First-principles data

PET-OMat-S (machine-learned potential) run on WMoO6 in P21 finished: bulk modulus B = 63 GPa
vdW-DF-cx run on ZrHf₂GeSi₂N₈ in C2 (remark: doubtful) finished: hole effective mass (harmonic mean over directions) = 1.387 m_e
DFT (PBE) run on Cu₂Sc in I4/mmm, -1.6% biaxial strain in the (001) plane finished: DOS within ~0.2 eV of E_F = 0.407 states/eV per atom, mean Fermi speed = 4.856 10⁵ m/s, strain energy E_s = 3.598 meV atom⁻¹, ⟨σ_∥⟩ (tension positive) = -2.398 GPa
PBE+D3(BJ) run on 1T-PtSe₂ in P-3m1 finished: DOS within ~0.2 eV of E_F = 0.233 states/eV per atom
PET-OMat-S (machine-learned potential) run on Al4Hf3C6 in R-3m, +1.5% biaxial strain in the (0001) plane finished: V/N = 12.3 Å^3/atom
r2SCAN meta-GGA run on Sc₂GeSiO₇ in Cm (remark: doubtful) finished: hole effective mass (harmonic mean over directions) = 3.091 m_e
DFT (PBE) run on CuRb₄PBr₃ in P-6m2 finished: V/N = 42.2 Å^3/atom
DFT (PBEsol) run on CoRh in P6₃/mmc finished: magnetic moment = 1.14 μ_B/atom
vdW-DF run on moncheite (PtTe₂) (remark: doubtful: it relaxed to a cell whose proportions differ from the given one's by over 8%) finished: lowest optical phonon frequency at Γ (imaginary shown as negative) = 102.2 cm^-1
RPBE run on SiC in P6₃mc, +0.8% biaxial strain in the (0001) plane finished: computed bandgap energy = 2.01 eV; vs measured: unstrained SiC (phase not stated): band gap 3.26 eV
DFT (PBEsol) run on YScTi2O7 in C2, -1% uniaxial strain along [100] finished: V/N = 13.7 Å^3/atom
MACE-MPA-0+D3(BJ) (machine-learned potential) run on Y2SiGeO7 in Cm finished: bulk modulus B = 128 GPa
DFT (PBEsol) run on ordered W₀.₅Mo₀.₅Se₃ in Amm2 finished: lowest optical phonon frequency at Γ (imaginary shown as negative) = -31.92 cm^-1
GFN1-xTB (tight binding) run on Al₂GaAs₃ in P3m1, -1.6% uniaxial strain along [1-100] finished: V/N = 22.3 Å^3/atom
DFT (PBE) run on ordered CuIn₀.₅Ga₀.₅O₂ in P-3m1, +1% uniaxial strain along [0001] finished: average electron effective mass = 0.44 m_e
MACE-MPA-0 (machine-learned potential) run on AlTi₂LaO₆ in Pmn2₁ finished: ΔE_f = -3.01 eV per atom